DFT results

Compound & Case & Theory & Remark & Result \\
\hline
initially bare W(110), after adding 14.2 F per nm² & one impact of a neutral 25 eV Ar atom, incident along the normal, aimed at a point 0.1 Å from the highest W atom, on a line that passes 1.27 Å from F 1.6 Å above the top and 1.48 Å from F 1.6 Å above the top, slab at 0 K, depths below the host's highest atom, negative above it & r2SCAN molecular dynamics & one trajectory, not a mean & kinetic energy of the projectile (at 55 fs) 2.54 eV; kinetic energy of the projectile (at 74 fs) 2.46 eV; kinetic energy of the projectile (at 92.6 fs) 2.40 eV; kinetic energy of the projectile (at 113.1 fs) 2.42 eV \\
clean Al(100) & one impact of a neutral 25 eV Ar atom, incident along the normal, aimed at a point 0.1 Å from the highest Al atom, on a line that passes 0.10 Å from Al at the top and 1.90 Å from Al 2.1 Å below the top, slab at 0 K, depths below the host's highest atom, negative above it & r2SCAN molecular dynamics & one trajectory, not a mean & kinetic energy of the projectile (at 63.2 fs) 0.19 eV; kinetic energy of the projectile (at 105.3 fs) 0.01 eV; kinetic energy of the projectile (at 147.7 fs) 0.22 eV; kinetic energy of the projectile (at 190.6 fs) 0.75 eV; kinetic energy of the projectile (at 245.1 fs) 1.45 eV; kinetic energy of the projectile (at 268.5 fs) 1.51 eV \\
clean Ru(0001) & one impact of a neutral 50 eV Ar atom, incident along the normal, aimed at a point 0.1 Å from the middle of the widest gap between the top atoms, on a line that passes 1.46 Å from Ru at the top and 1.58 Å from Ru at the top, slab at 0 K, depths below the host's highest atom, negative above it & r2SCAN molecular dynamics & one trajectory, not a mean & kinetic energy of the projectile (at 28.8 fs) 15.78 eV; kinetic energy of the projectile (at 38.7 fs) 2.08 eV; kinetic energy of the projectile (at 59.6 fs) 3.83 eV; kinetic energy of the projectile (at 87.7 fs) 4.92 eV; kinetic energy of the projectile (at 114 fs) 5.14 eV; kinetic energy of the projectile (at 140.1 fs) 5.11 eV \\
clean TiN(100) surface & one impact of a neutral 25 eV O atom, incident along the normal, aimed at a point 0.1 Å from the highest Ti atom, on a line that passes 0.10 Å from Ti 0.2 Å below the top and 0.10 Å from N 2.2 Å below the top, slab at 0 K, depths below the host's highest atom, negative above it & r2SCAN molecular dynamics & the pseudopotentials make the closest collision's repulsion too high; one trajectory, not a mean & kinetic energy of the projectile (at 0.5 fs) 25.31 eV; kinetic energy of the projectile (at 4.1 fs) 26.40 eV; kinetic energy of the projectile (at 7.6 fs) 28.39 eV; kinetic energy of the projectile (at 11 fs) 22.09 eV; kinetic energy of the projectile (at 13 fs) 2.78 eV; kinetic energy of the projectile (at 18.4 fs) 11.99 eV \\
Si$_3$N$_4$ (amorphous, with F and NH, rearranged) & one impact of a neutral 35 eV Ar atom, incident along the normal, on a line that passes 1.77 Å from H 0.7 Å above the top and 1.30 Å from N at the top, slab at 0 K, depths below the host's highest atom, negative above it & r2SCAN molecular dynamics & one trajectory, not a mean; a learned potential made the glass & kinetic energy of the projectile (at 1 fs) 35.00 eV; kinetic energy of the projectile (at 6 fs) 34.82 eV; kinetic energy of the projectile (at 11 fs) 33.61 eV; kinetic energy of the projectile (at 16.3 fs) 28.97 eV; kinetic energy of the projectile (at 22.1 fs) 21.14 eV; kinetic energy of the projectile (at 29.1 fs) 9.26 eV \\
H-terminated Si(100)-(2×1) (one H per dimer atom) & one impact of a neutral 50 eV Ar atom, incident at 55° from the normal, on a line that passes 1.74 Å from H 1.4 Å above the top and 0.54 Å from H 1.4 Å above the top, slab at 0 K, depths below the host's highest atom, negative above it & r2SCAN molecular dynamics & one trajectory, not a mean & kinetic energy of the projectile (at 0.8 fs) 50.00 eV; kinetic energy of the projectile (at 5 fs) 49.94 eV; kinetic energy of the projectile (at 9.2 fs) 49.67 eV; kinetic energy of the projectile (at 13.4 fs) 49.22 eV; kinetic energy of the projectile (at 17.6 fs) 48.96 eV; kinetic energy of the projectile (at 21.9 fs) 48.88 eV \\
bare a-InGaZnO$_4$ surface & one impact of a neutral 5 eV F atom, incident along the normal, aimed at a point 0.1 Å from the highest In atom, on a line that passes 1.69 Å from O at the top and 0.10 Å from In 1.2 Å below the top, slab at 0 K, depths below the host's highest atom, negative above it & r2SCAN molecular dynamics & the total energy wasn't well conserved; one trajectory, not a mean; a learned potential made the glass & kinetic energy of the projectile (at 56.4 fs) 1.60 eV; kinetic energy of the projectile (at 74.4 fs) 1.17 eV \\
fluorinated monoclinic HfO2(-111), with 18.3 F per nm² & one impact of a neutral 5 eV O atom, incident along the normal, on a line that passes 1.14 Å from F 1.0 Å above the top and 1.30 Å from Hf 0.5 Å below the top, slab at 0 K, at the moment of the greatest force on the projectile & r2SCAN molecular dynamics & the total energy wasn't well conserved; one trajectory, not a mean & kinetic energy of the projectile 0.07 eV \\
monolayer of WSe2 & one impact of a neutral 25 eV Xe atom, incident along the normal, aimed at a point 0.1 Å from the highest W atom, on a line that passes 1.84 Å from Se at the top and 1.87 Å from Se at the top, slab at 0 K, depths below the host's highest atom, negative above it & r2SCAN molecular dynamics & one trajectory, not a mean & kinetic energy of the projectile (at 77.9 fs) 0.25 eV; kinetic energy of the projectile (at 119.1 fs) 0.81 eV; kinetic energy of the projectile (at 161.1 fs) 1.60 eV; kinetic energy of the projectile (at 196.7 fs) 3.29 eV; kinetic energy of the projectile (at 250.8 fs) 3.98 eV; kinetic energy of the projectile (at 276.9 fs) 3.98 eV \\
non-crystalline SiO$_2$ with Si-CH$_3$ groups at 4.1 per nm² & one impact of a neutral 25 eV Kr atom, incident along the normal, aimed at a point 0.1 Å from the highest Si atom, on a line that passes 1.28 Å from H 1.7 Å above the top and 1.40 Å from C 0.8 Å above the top, slab at 0 K, depths below the host's highest atom, negative above it & r2SCAN molecular dynamics & the total energy wasn't well conserved; one trajectory, not a mean; a learned potential made the glass & kinetic energy of the projectile (at 1.3 fs) 25.01 eV; kinetic energy of the projectile (at 10.3 fs) 24.91 eV; kinetic energy of the projectile (at 19.3 fs) 24.21 eV; kinetic energy of the projectile (at 28.3 fs) 22.17 eV; kinetic energy of the projectile (at 37.3 fs) 18.67 eV; kinetic energy of the projectile (at 47.8 fs) 10.64 eV \\
non-crystalline Al$_2$O$_3$ with F, in reconstructed form & one impact of a neutral 50 eV Ar atom, incident along the normal, aimed at a point 0.1 Å from the middle of the widest gap between the top atoms, on a line that passes 0.39 Å from Al 1.4 Å below the top and 1.55 Å from O 0.9 Å below the top, slab at 0 K, depths below the host's highest atom, negative above it & r2SCAN molecular dynamics & one trajectory, not a mean; a learned potential made the glass & kinetic energy of the projectile (at 33.1 fs) 2.32 eV; kinetic energy of the projectile (at 52.9 fs) 2.14 eV; kinetic energy of the projectile (at 102.1 fs) 1.39 eV; kinetic energy of the projectile (at 124.8 fs) 1.76 eV; kinetic energy of the projectile (at 146.2 fs) 1.90 eV; kinetic energy of the projectile (at 187.4 fs) 2.00 eV \\
slab of Si$_{0.5}$Ge$_{0.5}$(100)-(2×1) with one Cl at each end of every surface dimer & one impact of a neutral 15 eV Ar atom, incident along the normal, aimed at a point 0.1 Å from the highest atom, which is Cl, on a line that passes 0.10 Å from Cl 2.0 Å above the top and 0.75 Å from Ge at the top, slab at 0 K, depths below the host's highest atom, negative above it & r2SCAN molecular dynamics & one trajectory, not a mean & kinetic energy of the projectile (at 81 fs) 1.38 eV \\